First-principles data

Formula  Symmetry  Case  lab value  Method  Calculated band gap [eV]
ordered In₀.₅Al₀.₅Sb  #156  -  -  HSE06@PBE  0.94
cadmium tin diphosphide chalcopyrite  -  +5.4% shear, axes [110] and [001]  unstrained CdSnP2 (chalcopyrite, I-42d): band gap = 1.17 eV (298 K, direct)  AK13  1.19
Al1 B4 Cr3  #47  -  -  DFT-PBEsol  0.00
ferrocene (C₁₀H₁₀Fe)  #14  at a pressure of 3 GPa  -  rVV10  2.54